DFT-r2SCAN gives a Se substitutional on S (4-fold site) in monoclinic VTiS3 (space group P21/m) (1 in every 18 substituted) a density of electronic states g(E) within roughly 0.4 eV on either side of the Fermi level of 0.638 states/eV per atom.

r2SCAN+SOC gives tetragonal La4CaTe5 (space group I4/mmm) a density of electronic states g(E) within roughly 0.4 eV on either side of the Fermi level of 0.593 states/eV per atom.